First-principles data

| formula | system | functional | remark | C 1s BE (vs. E_vac of the adsorbate-free surface, one-point calibration to experiment) [eV] |
|---|---|---|---|---|
| a-SiO2 (4.1 OH/nm²) | C atom (in C7H18NSi, which has no bond to the surface; bonded to 3 H and Si; one of 3 alike) of reacted trimethyl(pyrrolidino)silane (turned into C7H18NSi (with H from the slab, with no bond to the surface)), surface concentration Γ = 0.69 nm⁻² | HSE06 ΔSCF on r2SCAN+rVV10 geometries | its lab check passed, but had no case like this; one small patch, and a learned potential made the glass; the surface is metastable, as it has a lower form; other products may be lower | 290.47 |